Calculated properties

At the ωB97M-V/C-PCM//B3LYP-D4 level, cleavage of Si(OH)3-SiH2BH3⁻ at its Si-Si bond by HF2⁻ in water, as a cluster model for boron-doped silicon (microsolvated by 3 extra waters, 1 mol/L etchant, associative route) (remark: this method missed its lab check; continuum solvation is poor at so high a charge) shows a Gibbs energy change ΔG for forming the prereaction complex from the separated reactants at 25 °C of 10.5 kJ mol⁻¹, a Gibbs energy of activation Δ‡G for TS1 measured from the isolated reactants (formation of the Si-F bond, 25 °C) of 60.6 kJ mol⁻¹, a G(adduct intermediate) − G(separated reactants) at 25 °C of 53.3 kJ mol⁻¹, a ΔG‡ measured from the separated reactants at 25 °C (TS2: Si–Si scission and H transfer) of 121.9 kJ mol⁻¹ and a ΔG(separated reactants → product complex) at 25 °C of -116.6 kJ mol⁻¹.
At the PBE0-D3(BJ)/SMD//B3LYP-D4 level, Ge(SiH3)3–OH + H2O (aqueous Ge–O cleavage, SiGe cluster model) (3 additional explicit water molecules, pure water, direct pathway without an adduct) (remark: this method missed its lab check) shows a Gibbs energy change ΔG for forming the prereaction complex from the separated reactants at 25 °C of 9.2 kJ mol⁻¹, a Gibbs free energy of the transition state (Ge–O formation, Ge–O cleavage and 4 H transfers) relative to the separated reactants at 25 °C of 107.8 kJ mol⁻¹ and a ΔG(separated reactants → product complex) at 25 °C of 6.9 kJ mol⁻¹.
According to r2SCAN-D4/SMD//B3LYP-D4, the aqueous cleavage of the Ge-Si bond of Ge(SiH3)3-SiH3 (a cluster model of SiGe) by acid hydrolysis with H3O⁺ (3 further explicit waters, etchant at 1 mol/L, dissociative path) (remark: this method missed its lab check) has a Gibbs energy change ΔG for forming the prereaction complex from the separated reactants at 25 °C of 35.2 kJ mol⁻¹, a Gibbs energy of the first transition state relative to the separated reactants (Ge-Si breaks and 2 H transfers, 25 °C) of 200.6 kJ/mol, an intermediate-state free energy ΔG measured from the separate reactants at 25 °C (bond ruptured, nothing bound in its place) of 169.4 kJ mol⁻¹, a ΔG(separated reactants → transition state 2) for forming the Ge–O bond at 25 °C of 191.4 kJ mol⁻¹ and a ΔG(separated reactants → product complex) at 25 °C of 65.0 kJ mol⁻¹.
According to ωB97M-V/C-PCM//B3LYP-D4, the aqueous cleavage of the Si-O bond of Si(OH)2F-OSi(OH)3 (a cluster model of SiO2) by H3PO4 (no further explicit waters, etchant at 1 mol/L, associative path) (remark: this method missed its lab check) has a Gibbs energy change ΔG for forming the prereaction complex from the separated reactants at 25 °C of -4.2 kJ mol⁻¹, a Gibbs energy of activation Δ‡G for TS1 measured from the isolated reactants (formation of the Si-O bond, 25 °C) of 21.9 kJ mol⁻¹, a Gibbs free energy of the first intermediate (adduct) relative to the separated reactants at 25 °C of 15.1 kJ mol⁻¹, a ΔG‡(TS2, H transfer) measured from the separated reactants at 25 °C of 55.9 kJ mol⁻¹, a second-intermediate free energy referenced to the free reactants (adduct, 25 °C) of 49.4 kJ mol⁻¹ and a Gibbs free energy of TS3 (Si-O bond cleavage) relative to the separated reactants at 25 °C of 51.2 kJ mol⁻¹.
At the r2SCAN-D4/SMD//B3LYP-D4 level, HF attack on a Ge(OH)3-OSiH3 cluster representing oxidized SiGe with Ge–O bond rupture in aqueous medium (no further explicit waters, etchant at 1 mol/L, associative path) (remark: this method missed its lab check) shows a Gibbs energy change ΔG for forming the prereaction complex from the separated reactants at 25 °C of 3.0 kJ mol⁻¹, a Gibbs energy of activation for TS1 measured from the separated reactants (Ge-F formation and H transfer, 25 °C) of 58.5 kJ mol⁻¹, a Gibbs free energy of the first intermediate (adduct) relative to the separated reactants at 25 °C of -17.0 kJ mol⁻¹, a ΔG‡(TS2, H transfer) measured from the separated reactants at 25 °C of 54.9 kJ mol⁻¹, a second-intermediate free energy referenced to the free reactants (adduct, 25 °C) of 3.1 kJ mol⁻¹ and a Gibbs free energy of TS3 (Ge-O bond cleavage) relative to the separated reactants at 25 °C of 4.2 kJ mol⁻¹.
According to ωB97M-V/SMD//B3LYP-D4, aqueous-phase scission of the silicon–nitrogen bond in SiF3-N(CH3)SiH3 (a molecular model for SiCN) by the OH⁻ ion (microsolvated by 3 extra waters, 1 mol/L etchant, associative route) (remark: this method missed its lab check) has a Gibbs energy change ΔG for forming the prereaction complex from the separated reactants at 25 °C of 33.0 kJ mol⁻¹, a Gibbs energy of activation for TS1 measured from the separated reactants (Si-O formation and H transfer, 25 °C) of 36.5 kJ mol⁻¹, a Gibbs free energy of the first intermediate (adduct) relative to the separated reactants at 25 °C of -68.5 kJ mol⁻¹, a ΔG‡(TS2, H transfer) measured from the separated reactants at 25 °C of -19.5 kJ mol⁻¹, a second-intermediate free energy referenced to the free reactants (adduct, 25 °C) of -25.9 kJ mol⁻¹ and a ΔG(INT3, adduct) vs. separated reactants at 25 °C of -43.2 kJ mol⁻¹.
At the DLPNO-CCSD(T)/CBS//B3LYP-D4 plus ωB97M-V/SMD solvation level, the oxidation of the Si–H bond in the silicon cluster model Si(SiH3)3–H by HO2⁻ in aqueous solution (1 additional explicit water molecule(s), etchant 1 mol/L, stepwise oxidation) (remark: this method missed its lab check; with so few waters the separated reactants lie too high, so the etchant seems too reactive) shows a Gibbs energy change ΔG for forming the prereaction complex from the separated reactants at 25 °C of 32.9 kJ mol⁻¹, a G(adduct intermediate) − G(separated reactants) at 25 °C of 17.3 kJ mol⁻¹, a G_rel of TS2 (H–O formation, Si–H and O–O scission, 25 °C, zero at isolated reactants) of 69.6 kJ mol⁻¹ and a ΔG(separated reactants → product complex) at 25 °C of -419.6 kJ mol⁻¹.
According to r2SCAN-D4/SMD//B3LYP-D4, the aqueous cleavage of the Si-C bond of SiF3-C≡CH (a cluster model of a low-k film, as made or after a plasma) by OH⁻ (microsolvated by 3 extra waters, 1 mol/L etchant, associative route) (remark: this method missed its lab check) has a Gibbs energy change ΔG for forming the prereaction complex from the separated reactants at 25 °C of 25.1 kJ mol⁻¹, a Gibbs free energy of the first intermediate (adduct) relative to the separated reactants at 25 °C of -83.0 kJ mol⁻¹, a Gibbs energy of the second transition state relative to the separated reactants (Si-C breaks, 25 °C) of -3.9 kJ/mol, a ΔG of the second intermediate vs. separated reactants (bond broken, new group bound to the center, 25 °C) of -21.5 kJ mol⁻¹ and a ΔG(separated reactants → product complex) at 25 °C of -135.9 kJ mol⁻¹.
According to PBE0-D3(BJ)/SMD//B3LYP-D4, the aqueous cleavage of the Si-O bond of Si(CH3)2-O in the ring Si(CH3)2O(SiH2O) (a cluster model of a low-k organosilicate) by water (associative route in pure H₂O, 3 explicit waters in addition to the reactants) (remark: this method missed its lab check) has a Gibbs energy change ΔG for forming the prereaction complex from the separated reactants at 25 °C of 21.5 kJ mol⁻¹, a Gibbs energy of activation Δ‡G for TS1 measured from the isolated reactants (formation of the Si-O bond, 25 °C) of 33.7 kJ mol⁻¹, a G(adduct intermediate) − G(separated reactants) at 25 °C of 29.6 kJ mol⁻¹, a Gibbs energy at 25 °C of the second transition state, where the silicon–oxygen bond breaks, referenced to infinitely separated reactants of 53.3 kJ mol⁻¹ and a ΔG(separated reactants → product complex) at 25 °C of -81.8 kJ mol⁻¹.
At the r2SCAN-D4/SMD//B3LYP-D4 level, the breaking of the Si-N bond in a cluster model of SiCN, SiF3-N(CH3)2, on reaction with H3PO4 in the aqueous phase (microsolvated by 3 extra waters, 1 mol/L etchant, associative route) (remark: this method missed its lab check) shows a Gibbs energy change ΔG for forming the prereaction complex from the separated reactants at 25 °C of 21.4 kJ mol⁻¹, a ΔG(separated reactants → TS1) for Si-O formation with 4 H transfers at 25 °C of 20.4 kJ mol⁻¹, a Gibbs free energy of the first intermediate (adduct) relative to the separated reactants at 25 °C of -58.8 kJ mol⁻¹, a ΔG(separated reactants → transition state 2) for forming the Si–O bond at 25 °C of -30.0 kJ mol⁻¹, a second-intermediate free energy referenced to the free reactants (adduct, 25 °C) of -68.7 kJ mol⁻¹ and a ΔG(INT3, adduct) vs. separated reactants at 25 °C of -66.4 kJ mol⁻¹.
At the ωB97M-V/SMD//B3LYP-D4 level, the aqueous cleavage of the Ge-O bond of GeH(GeH3)2-OH (a cluster model of germanium) by acid hydrolysis with H3O⁺ (microsolvated by 3 extra waters, 1 mol/L etchant, associative route) (remark: this method missed its lab check) shows a Gibbs energy change ΔG for forming the prereaction complex from the separated reactants at 25 °C of 15.9 kJ mol⁻¹, a G(adduct intermediate) − G(separated reactants) at 25 °C of 15.7 kJ mol⁻¹ and a ΔG(separated reactants → product complex) at 25 °C of 17.3 kJ mol⁻¹.
According to ωB97M-V/SMD//B3LYP-D4, the aqueous SiH2(OH)-SiH3 + H3O⁺ reaction (acid hydrolysis of the Si–Si bond in a cluster model of silicon) (reactants plus 3 explicit H2O, etchant conc. 1 M, direct non-adduct route) (remark: this method missed its lab check; probably too high, as the hydronium must stay beside the bond) has a Gibbs energy change ΔG for forming the prereaction complex from the separated reactants at 25 °C of 32.1 kJ mol⁻¹, a transition-state free energy relative to infinitely separated reactants at 25 °C (Si–O bond forms as Si–Si bond breaks, with 3 H transfers) of 151.2 kJ mol⁻¹ and a ΔG(separated reactants → product complex) at 25 °C of -67.2 kJ mol⁻¹.
According to LC-ωPBE-D3(BJ)/SMD//B3LYP-D4, aqueous Ge–N bond cleavage by HF and H3O⁺ in the GeF3-NHGe(OH)3 cluster model of an oxidized germanium nitride surface (explicit solvation by 3 extra waters, 1 molar etchant in preassociated form, associative channel) (remark: this method missed its lab check) has a Gibbs energy change ΔG for forming the prereaction complex from the separated reactants at 25 °C of 34.5 kJ mol⁻¹, a Gibbs free energy of the first intermediate (adduct) relative to the separated reactants at 25 °C of 6.4 kJ mol⁻¹, a Gibbs energy ΔG at 25 °C of transition state 2 (3 hydrogen transfers) referenced to infinitely separated reactants of 14.7 kJ mol⁻¹, a second-intermediate free energy referenced to the free reactants (adduct, 25 °C) of -14.9 kJ mol⁻¹, a TS3 free energy relative to infinitely separated reactants (Ge–F bond-forming step with 2 H transfers, T = 25 °C) of -2.6 kJ mol⁻¹ and a ΔG(INT3, adduct) vs. separated reactants at 25 °C of -55.1 kJ mol⁻¹.
According to ωB97M-V/SMD//B3LYP-D4, the cleavage of the Si-N bond in Si(OH)2F-NHSiH3 (Si3N4 cluster model) by aqueous HF in the presence of H3PO4 (explicit solvation by 3 extra waters, 1 molar etchant in preassociated form, associative channel) (remark: this method missed its lab check) has a Gibbs energy change ΔG for forming the prereaction complex from the separated reactants at 25 °C of 12.9 kJ mol⁻¹, a Gibbs energy of activation Δ‡G for TS1 measured from the isolated reactants (formation of the Si-O bond, 25 °C) of 50.7 kJ mol⁻¹, a Gibbs free energy of the first intermediate (adduct) relative to the separated reactants at 25 °C of 4.5 kJ mol⁻¹, a Gibbs free energy of TS2 (Si–F bond formation with H transfer) relative to the separated reactants at 25 °C of 48.1 kJ mol⁻¹, a second-intermediate free energy referenced to the free reactants (adduct, 25 °C) of -11.5 kJ mol⁻¹ and a Gibbs free energy of TS3 (Si-O bond cleavage) relative to the separated reactants at 25 °C of 6.5 kJ mol⁻¹.
According to ωB97M-V/C-PCM//B3LYP-D4, the aqueous cleavage of the Si-C bond of Si(OH)F2-CH2SiH3 (a cluster model of SiC or SiCO) by water (helped by ethylenediamine) (microsolvated by 3 extra waters, 1 mol/L etchant, associative route) (remark: this method missed its lab check) has a Gibbs energy change ΔG for forming the prereaction complex from the separated reactants at 25 °C of -7.8 kJ mol⁻¹, a Gibbs energy of activation for TS1 measured from the separated reactants (Si-O formation and H transfer, 25 °C) of 38.9 kJ mol⁻¹, a G(adduct intermediate) − G(separated reactants) at 25 °C of -15.4 kJ mol⁻¹, a ΔG(TS2) vs. separated reactants (Si–C scission, 2 H transfers, 25 °C) of 123.0 kJ mol⁻¹ and a ΔG(separated reactants → product complex) at 25 °C of -86.9 kJ mol⁻¹.
At the ωB97M-V/C-PCM//B3LYP-D4 level, the cleavage of the Si-N bond in SiH(OH)2-NHSiH3 (Si3N4 cluster model) by aqueous F⁻ in the presence of NH4⁺ (explicit solvation by 3 extra waters, 1 molar etchant in preassociated form, associative channel) (remark: this method missed its lab check) shows a Gibbs energy change ΔG for forming the prereaction complex from the separated reactants at 25 °C of 16.0 kJ mol⁻¹, a Gibbs energy of activation Δ‡G for TS1 measured from the isolated reactants (formation of the Si-F bond, 25 °C) of 37.4 kJ mol⁻¹, a Gibbs free energy of the first intermediate (adduct) relative to the separated reactants at 25 °C of 25.2 kJ mol⁻¹, a ΔG‡(TS2, H transfer) measured from the separated reactants at 25 °C of 52.0 kJ mol⁻¹, a second-intermediate free energy referenced to the free reactants (adduct, 25 °C) of 16.7 kJ mol⁻¹ and a G(TS3, Si-N breaking + H transfer) − G(separated reactants) at 25 °C of 22.0 kJ mol⁻¹.
According to ωB97M-V/SMD//B3LYP-D4, the Si–B scission in SiF3–BH3⁻ by HF2⁻ in aqueous solution (cluster model for boron-doped Si) (microsolvated by 3 extra waters, 1 mol/L etchant, associative route) (remark: this method missed its lab check; continuum solvation is poor at so high a charge) has a Gibbs energy change ΔG for forming the prereaction complex from the separated reactants at 25 °C of 36.4 kJ mol⁻¹, a Gibbs energy of activation for TS1 measured from the separated reactants (Si-F formation and H transfer, 25 °C) of 66.6 kJ mol⁻¹, a Gibbs free energy of the first intermediate (adduct) relative to the separated reactants at 25 °C of 63.9 kJ mol⁻¹, a ΔG‡(TS2, H transfer) measured from the separated reactants at 25 °C of 106.7 kJ mol⁻¹, a second-intermediate free energy referenced to the free reactants (adduct, 25 °C) of 11.2 kJ mol⁻¹ and a Gibbs free energy of TS3 (Si-B bond cleavage) relative to the separated reactants at 25 °C of 40.0 kJ mol⁻¹.
At the PBE0-D3(BJ)/SMD//B3LYP-D4 level, acid hydrolysis of the Si–O bond in the SiO2 cluster model SiF3-OSi(OH)3 by aqueous H3O⁺ (microsolvated by 4 extra waters, 1 mol/L etchant, associative route) (remark: this method missed its lab check; probably too high, as the hydronium must stay beside the bond) shows a Gibbs energy change ΔG for forming the prereaction complex from the separated reactants at 25 °C of 20.7 kJ mol⁻¹, a Gibbs energy of activation Δ‡G for TS1 measured from the isolated reactants (formation of the Si-O bond, 25 °C) of 37.2 kJ mol⁻¹, a Gibbs free energy of the first intermediate (adduct) relative to the separated reactants at 25 °C of 27.6 kJ mol⁻¹, a second-intermediate free energy referenced to the free reactants (adduct, 25 °C) of 33.2 kJ mol⁻¹, a free energy of the H-transfer transition state TS3 relative to the isolated reactants at 25 °C of 47.7 kJ mol⁻¹ and a ΔG(INT3, adduct) vs. separated reactants at 25 °C of 47.5 kJ mol⁻¹.
At the PBE0-D3(BJ)/SMD//B3LYP-D4 level, Si-O bond cleavage in Si(OH)2-O of ring Si(OH)2O(SiH2O)4 by H3PO4 with H3O⁺ in water (SiO2 cluster model) (explicit solvation by 3 extra waters, 1 molar etchant in preassociated form, associative channel) (remark: this method missed its lab check) shows a Gibbs energy change ΔG for forming the prereaction complex from the separated reactants at 25 °C of 17.9 kJ mol⁻¹, a Gibbs energy of activation Δ‡G for TS1 measured from the isolated reactants (formation of the Si-O bond, 25 °C) of 65.5 kJ mol⁻¹, a Gibbs free energy of the first intermediate (adduct) relative to the separated reactants at 25 °C of 50.1 kJ mol⁻¹, a ΔG‡(TS2, H transfer) measured from the separated reactants at 25 °C of 57.9 kJ mol⁻¹, a second-intermediate free energy referenced to the free reactants (adduct, 25 °C) of 59.7 kJ mol⁻¹ and a ΔG(separated reactants → product complex) at 25 °C of 26.4 kJ mol⁻¹.
According to ωB97M-V/C-PCM//B3LYP-D4, SiH2(GeH3)–GeH3 + H2O (aqueous Si–Ge cleavage, SiGe cluster model) (no extra explicit waters, [etchant] = 1 mol/L, direct path with no adduct formed) (remark: this method missed its lab check) has a Gibbs energy change ΔG for forming the prereaction complex from the separated reactants at 25 °C of 19.2 kJ mol⁻¹, an activation free energy with respect to the isolated reactants at 25 °C (Si–Ge scission with Si–O formation and H transfer) of 163.3 kJ mol⁻¹ and a ΔG(separated reactants → product complex) at 25 °C of -33.9 kJ mol⁻¹.
According to ωB97M-V/C-PCM//B3LYP-D4, the aqueous cleavage of the Si-Si bond of Si(OH)3-Si(GeH3)3 (a cluster model of SiGe) by OH⁻ (3 further explicit waters, etchant at 1 mol/L, associative path) (remark: this method missed its lab check) has a Gibbs energy change ΔG for forming the prereaction complex from the separated reactants at 25 °C of -19.6 kJ mol⁻¹, a Gibbs energy of activation for TS1 measured from the separated reactants (Si-O formation and H transfer, 25 °C) of 32.4 kJ mol⁻¹, a Gibbs free energy of the first intermediate (adduct) relative to the separated reactants at 25 °C of 8.9 kJ mol⁻¹, a ΔG of the second intermediate vs. separated reactants (bond broken, new group bound to the center, 25 °C) of -65.1 kJ mol⁻¹, a free energy of the H-transfer transition state TS3 relative to the isolated reactants at 25 °C of -35.1 kJ mol⁻¹ and a ΔG(separated reactants → product complex) at 25 °C of -96.5 kJ mol⁻¹.
According to r2SCAN-D4/SMD//B3LYP-D4, the aqueous cleavage of the Si-O bond of Si(OH)2-O in the ring Si(OH)2O(SiH2O) (a cluster model of strained SiO2) by F⁻ with NH4⁺ (explicit solvation by 3 extra waters, 1 molar etchant in preassociated form, associative channel) (remark: this method missed its lab check) has a Gibbs energy change ΔG for forming the prereaction complex from the separated reactants at 25 °C of 0.4 kJ mol⁻¹, a Gibbs energy of activation Δ‡G for TS1 measured from the isolated reactants (formation of the Si-F bond, 25 °C) of 13.5 kJ mol⁻¹, a G(adduct intermediate) − G(separated reactants) at 25 °C of -36.6 kJ mol⁻¹, a Gibbs energy at 25 °C of the second transition state, where the silicon–oxygen bond breaks, referenced to infinitely separated reactants of -33.1 kJ mol⁻¹ and a ΔG(separated reactants → product complex) at 25 °C of -89.2 kJ mol⁻¹.
According to r2SCAN-D4/SMD//B3LYP-D4, the Si(OH)-Si bond at a vertex of a ten-atom silicon cage with H caps, as on Si(111), under aqueous H2O2/HF oxidation (3 more explicit waters, c(etchant) = 1 mol/L, etchant preassembled, oxidation in multiple steps) (remark: this method missed its lab check) has a Gibbs energy change ΔG for forming the prereaction complex from the separated reactants at 25 °C of 14.6 kJ mol⁻¹, a ΔG(separated reactants → TS1) for Si-O formation with 3 H transfers at 25 °C of 82.2 kJ mol⁻¹, a G(adduct intermediate) − G(separated reactants) at 25 °C of 76.3 kJ mol⁻¹, a ΔG‡ of TS2 measured from the separated reactants at 25 °C (Si–O formation with Si–Si and O–O scission and 3 H transfers) of 67.2 kJ mol⁻¹ and a ΔG(separated reactants → product complex) at 25 °C of -478.0 kJ mol⁻¹.
According to ωB97M-V/SMD//B3LYP-D4, aqueous-phase scission of the gallium–nitrogen bond in Ga(OH)F(H2O)-NHGa(OH)2(H2O) (a molecular model for GaN) by the HF2⁻ ion (plus 3 explicit H2O, etchant conc. 1 M, route beginning with attachment of the incoming group to the metal) (remark: this method missed its lab check; includes the metal's uptake of water; the metal may hold too few waters; forms with a further bridge, which can be much lower, were left out) has a Gibbs energy change ΔG for forming the prereaction complex from the separated reactants at 25 °C of 6.0 kJ mol⁻¹, a Gibbs energy of activation Δ‡G for TS1 measured from the isolated reactants (formation of the Ga-F bond, 25 °C) of 11.9 kJ mol⁻¹, a relative free energy ΔG of IM1 at 25 °C (bond still intact, new ligand other than water at the metal centre, separated reactants taken as zero) of -30.6 kJ mol⁻¹, a ΔG(separated reactants → transition state 2) for forming the Ga–F bond at 25 °C of -5.4 kJ mol⁻¹, a Gibbs free energy of the second intermediate (bond intact, new non-water ligand on the metal) relative to the separated reactants at 25 °C of -38.8 kJ mol⁻¹ and a G(TS3, Ga-N breaking + H transfer) − G(separated reactants) at 25 °C of 28.6 kJ mol⁻¹.
At the ωB97M-V/C-PCM//B3LYP-D4 level, the cleavage of the Si-N bond in Si(NHSiH3)(NH2)2-NHSiH3 (Si3N4 cluster model) by aqueous F⁻ in the presence of NH4⁺ (explicit solvation by 3 extra waters, 1 molar etchant in preassociated form, associative channel) (remark: this method missed its lab check) shows a Gibbs energy change ΔG for forming the prereaction complex from the separated reactants at 25 °C of 28.1 kJ mol⁻¹, a Gibbs energy of activation Δ‡G for TS1 measured from the isolated reactants (formation of the Si-F bond, 25 °C) of 56.1 kJ mol⁻¹, a Gibbs free energy of the first intermediate (adduct) relative to the separated reactants at 25 °C of 38.7 kJ mol⁻¹, a ΔG‡(TS2, H transfer) measured from the separated reactants at 25 °C of 53.4 kJ mol⁻¹, a second-intermediate free energy referenced to the free reactants (adduct, 25 °C) of 32.0 kJ mol⁻¹ and a Gibbs free energy of TS3 (Si-N bond cleavage) relative to the separated reactants at 25 °C of 36.1 kJ mol⁻¹.
At the PBE0-D3(BJ)/SMD//B3LYP-D4 level, the aqueous cleavage of the Sn-O bond of Sn(CH3)2(OH)-OSn(OH)2CH3 (a cluster model of a tin-oxo resist) by HF with H3O⁺ (microsolvated by 3 additional H2O, c(preassociated etchant) = 1 mol/L, entering ligand first adds to the metal center) (remark: this method missed its lab check; includes the metal's uptake of water; the metal may hold too few waters; forms with a further bridge, which can be much lower, were left out) shows a Gibbs energy change ΔG for forming the prereaction complex from the separated reactants at 25 °C of -53.6 kJ mol⁻¹, a Gibbs energy of activation for TS1 measured from the separated reactants (Sn-F formation and H transfer, 25 °C) of -25.7 kJ mol⁻¹, a Gibbs energy with respect to the infinitely separated reactants of the intermediate with the bond intact and a new group other than water coordinated to the metal at 25 °C of -65.7 kJ mol⁻¹, a Gibbs energy of the second transition state relative to the separated reactants, Sn–O forms and Sn–O breaks, 25 °C of -22.3 kJ mol⁻¹ and a ΔG(separated reactants → product complex) at 25 °C of -48.1 kJ mol⁻¹.
According to r2SCAN-D4/SMD//B3LYP-D4, the reaction of Si(OH)3-F with aqueous H3O⁺ that breaks the Si-F bond by acid hydrolysis (microsolvated by 2 extra waters, 1 mol/L etchant, associative route) (remark: this method missed its lab check; probably too high, as the hydronium must stay beside the bond) has a Gibbs energy change ΔG for forming the prereaction complex from the separated reactants at 25 °C of 17.5 kJ mol⁻¹, a Gibbs energy of activation Δ‡G for TS1 measured from the isolated reactants (formation of the Si-O bond, 25 °C) of 53.0 kJ mol⁻¹, a G(adduct intermediate) − G(separated reactants) at 25 °C of 52.8 kJ mol⁻¹, a relative Gibbs energy of TS2 at 25 °C (Si-F cleavage and 2 H transfers, separated reactants set to zero) of 83.0 kJ mol⁻¹ and a ΔG(separated reactants → product complex) at 25 °C of 55.1 kJ mol⁻¹.
According to ωB97M-V/SMD//B3LYP-D4, Si(OH)2F–OSi(OH)3 + H2O (aqueous Si–O cleavage, SiO2 cluster model) (associative route in pure H₂O, 6 explicit waters in addition to the reactants) (remark: this method missed its lab check) has a Gibbs energy change ΔG for forming the prereaction complex from the separated reactants at 25 °C of -0.6 kJ mol⁻¹, a Gibbs energy of activation Δ‡G for TS1 measured from the isolated reactants (formation of the Si-O bond, 25 °C) of 25.6 kJ mol⁻¹, a Gibbs free energy of the first intermediate (adduct) relative to the separated reactants at 25 °C of 22.4 kJ mol⁻¹, a second-intermediate free energy referenced to the free reactants (adduct, 25 °C) of 36.7 kJ mol⁻¹, a free energy of the H-transfer transition state TS3 relative to the isolated reactants at 25 °C of 41.5 kJ mol⁻¹ and a ΔG(INT3, adduct) vs. separated reactants at 25 °C of 39.7 kJ mol⁻¹.
At the ωB97M-V/C-PCM//B3LYP-D4 level, aqueous Si–N hydrolysis of the Si(NH2)2(OH)-NHSiH3 cluster model of SiN_x with water as the attacking species (cluster-continuum, 1 added explicit waters, pure H2O, addition–elimination via an adduct) (remark: this method missed its lab check) shows a Gibbs energy change ΔG for forming the prereaction complex from the separated reactants at 25 °C of 11.5 kJ mol⁻¹, a ΔG(separated reactants → TS1) for Si-O formation with 2 H transfers at 25 °C of 80.7 kJ mol⁻¹, a Gibbs free energy of the first intermediate (adduct) relative to the separated reactants at 25 °C of 0.0 kJ mol⁻¹, a second-intermediate free energy referenced to the free reactants (adduct, 25 °C) of 58.8 kJ mol⁻¹, a ΔG(INT3, adduct) vs. separated reactants at 25 °C of 45.8 kJ mol⁻¹ and a Gibbs free energy of the fourth transition state (Si-N bond cleavage) relative to the separated reactants at 25 °C of 50.6 kJ mol⁻¹.
According to DLPNO-CCSD(T)/CBS//B3LYP-D4 plus ωB97M-V/SMD solvation, silicon–hydrogen bond scission in SiH3-H on reaction with NH2O⁻ under aqueous conditions (microsolvated by 3 extra waters, 1 mol/L etchant, associative route) (remark: this method missed its lab check) has a Gibbs energy change ΔG for forming the prereaction complex from the separated reactants at 25 °C of 27.1 kJ mol⁻¹, a Gibbs energy of activation for TS1 measured from the separated reactants (Si-O formation and H transfer, 25 °C) of 45.3 kJ mol⁻¹, a G(adduct intermediate) − G(separated reactants) at 25 °C of 8.3 kJ mol⁻¹, a ΔG‡ of TS2 (Si–H scission with H transfer, 25 °C) measured from the separated reactants of 76.7 kJ mol⁻¹ and a ΔG(separated reactants → product complex) at 25 °C of -65.2 kJ mol⁻¹.
According to ωB97M-V/C-PCM//B3LYP-D4, aq. HO2⁻ oxidation of SiH(SiH3)2-SiH3 (Si-Si bond, Si cluster model) (2 additional explicit water molecules, 1 M etchant, stepwise oxidation) (remark: this method missed its lab check) has a Gibbs energy change ΔG for forming the prereaction complex from the separated reactants at 25 °C of 27.5 kJ mol⁻¹, a Gibbs energy of activation Δ‡G for TS1 measured from the isolated reactants (formation of the Si-O bond, 25 °C) of 29.2 kJ mol⁻¹, a free energy of the intermediate before bond cleavage with respect to the isolated reactants at 25 °C of 14.6 kJ mol⁻¹, a ΔG(TS2) vs. separated reactants (Si–O formation, Si–Si and O–O scission, H transfer, 25 °C) of 44.1 kJ mol⁻¹ and a ΔG(separated reactants → product complex) at 25 °C of -488.6 kJ mol⁻¹.
According to LC-ωPBE-D3(BJ)/SMD//B3LYP-D4, OH⁻-induced splitting of the Hf–N bond in the oxidized hafnium nitride surface model HfF3-NHHf(OH)3 under aqueous conditions (hydrolysis reaction, 3 additional explicit waters, etchant concentration 1 mol/L) (remark: this method missed its lab check; includes the metal's uptake of water; the metal may hold too few waters; forms with a further bridge, which can be much lower, were left out) has a Gibbs energy change ΔG for forming the prereaction complex from the separated reactants at 25 °C of -257.2 kJ mol⁻¹, a ΔG(separated reactants → TS) at 25 °C for Hf–N rupture of -166.5 kJ mol⁻¹ and a ΔG(separated reactants → product complex) at 25 °C of -266.7 kJ mol⁻¹.